Computed values

[r2SCAN] diffusion of magnesium atoms through the body-centred cubic molybdenum lattice (remark: this method missed its lab check): E_m of the Mg–vacancy complex on Mo sites = 1.40 eV